Within CAM-B3LYP, InN (applied [1-100]–[0001] shear of +4.5%) is found to have an energy relative to the unstrained cell of 6.412 meV/atom and a shear stress of 2.892 GPa.

rock-salt CsF [Fm-3m] (+1.6% uniaxial strain along [001]) was studied in PET-OMAD-S (machine-learned potential), where its energy relative to the unstrained cell equals 0.787 meV/atom and its uniaxial stress, positive in tension equals 0.583 GPa.

Cd5STe4 [R3m, #160] (+1.6% strain along the [1-100] axis, no transverse cell relaxation) was studied in r2SCAN, where its energy relative to the unstrained cell equals 1.702 meV/atom and its uniaxial stress, positive in tension equals 1.019 GPa.

Within BEEF-vdW, Ag2HgSnS2Se2 [Fmm2, #42] (-2.4% biaxial strain parallel to (001)) is found to have an energy relative to the unstrained cell of 3.810 meV/atom and a mean in-plane stress, positive in tension of -0.906 GPa.

SnSi2 [I41/amd, #141] ((110) in-plane biaxial strain of +1.6%, no out-of-plane cell relaxation) was studied in r2SCAN, where its energy relative to the unstrained cell equals 6.431 meV/atom and its mean in-plane stress, positive in tension equals 2.540 GPa.

Within r2SCAN, Zn3In2O6 [R3m, #160] ((0001) in-plane biaxial strain of +3%, no out-of-plane cell relaxation) is found to have an energy relative to the unstrained cell of 25.29 meV/atom and a mean in-plane stress, positive in tension of 9.835 GPa.

MgCaO2 [R-3m, #166] (-2.4% biaxial strain parallel to (0001)) was studied in r2SCAN, where its energy relative to the unstrained cell equals 13.02 meV/atom and its mean in-plane stress, positive in tension equals -7.856 GPa.

In3AlP3Sb [R3m, #160] (applied [0001]–[11-20] shear of +3.38%) was studied in r2SCAN, where its energy relative to the unstrained cell equals 2.680 meV/atom and its shear stress equals 0.958 GPa.

KYS2 [R-3m] (-1% biaxial strain in the (11-20) plane) was studied in WC, where its energy relative to the unstrained cell equals 1.598 meV/atom and its mean in-plane stress, positive in tension equals -1.043 GPa.

wurtzite AlN [P63mc] (-0.8% biaxial strain in the (11-20) plane) was studied in vdW-DF2, where its energy relative to the unstrained cell equals 1.782 meV/atom and its mean in-plane stress, positive in tension equals -3.205 GPa.

GaAl5PAs5 [P3m1, #156] (-2.4% biaxial strain parallel to (0001)) was studied in SCAN, where its energy relative to the unstrained cell equals 15.53 meV/atom and its mean in-plane stress, positive in tension equals -4.754 GPa.

InGaPAs [P3m1, #156] (-0.8% biaxial strain parallel to (10-10)) was studied in r2SCAN, where its energy relative to the unstrained cell equals 1.428 meV/atom and its mean in-plane stress, positive in tension equals -1.189 GPa.

Within PBEsol, SrCa2SSe2 [Immm, #71] ((001) in-plane biaxial strain of -3.6%, no out-of-plane cell relaxation) is found to have an energy relative to the unstrained cell of 28.82 meV/atom and a mean in-plane stress, positive in tension of -5.425 GPa.

Within PET-OMat-S (machine-learned potential), Ge3Si [P3m1, #156] ((0001) in-plane biaxial strain of +2%, no out-of-plane cell relaxation) is found to have an energy relative to the unstrained cell of 9.195 meV/atom and a mean in-plane stress, positive in tension of 3.062 GPa.

Cs2WO2S2 [C2/c, #15] (-0.75% biaxial strain parallel to (001)) was studied in r²SCAN+rVV10+SOC, where its energy relative to the unstrained cell equals 0.467 meV/atom and its mean in-plane stress, positive in tension equals -0.354 GPa.

Mg2SSe [R-3m, #166] (-2% biaxial strain parallel to (0001)) was studied in LDA, where its energy relative to the unstrained cell equals 7.340 meV/atom and its mean in-plane stress, positive in tension equals -3.282 GPa.

Within rVV10, S [P3221, #154] ([0001] axis strained uniaxially by -0.75%) (remark: doubtful: it relaxed to a cell whose proportions differ from the given one's by over 8%) is found to have an energy relative to the unstrained cell of 0.553 meV/atom and a uniaxial stress, positive in tension of -0.932 GPa.

CdHg4Se3Te2 [Imm2, #44] (+0.8% biaxial strain parallel to (001)) was studied in PET-OMat-S (machine-learned potential), where its energy relative to the unstrained cell equals 0.473 meV/atom and its mean in-plane stress, positive in tension equals 0.284 GPa.

cristobalite-type BAsO4 (-1.2% biaxial strain parallel to (110)) was studied in PBEsol, where its energy relative to the unstrained cell equals 1.585 meV/atom and its mean in-plane stress, positive in tension equals -1.474 GPa.

AlBAs2 [R3m] (-3% uniaxial strain along [1-100]) was studied in r2SCAN, where its energy relative to the unstrained cell equals 8.438 meV/atom and its uniaxial stress, positive in tension equals -4.947 GPa.

BaSrCa2P2O [I4mm, #107] ([001] axis strained uniaxially by -0.5%) was studied in r2SCAN, where its energy relative to the unstrained cell equals 0.167 meV/atom and its uniaxial stress, positive in tension equals -0.439 GPa.

Cd5SSeTe3 [R3m, #160] ([0001] axis strained uniaxially by +0.8%) was studied in Stillinger-Weber (force field), where its energy relative to the unstrained cell equals 0.437 meV/atom and its uniaxial stress, positive in tension equals 0.569 GPa.

TiV2MoO6 [R3, #146] (+2.4% biaxial strain parallel to (11-20)) was studied in PBEsol (remark: doubtful: two programs disagree under PBEsol), where its energy relative to the unstrained cell equals 10.04 meV/atom.

SrSi2-type BaSi2 (-2.4% biaxial strain parallel to (001)) was studied in PET-OMat-S (machine-learned potential), where its energy relative to the unstrained cell equals 6.538 meV/atom and its mean in-plane stress, positive in tension equals -1.737 GPa.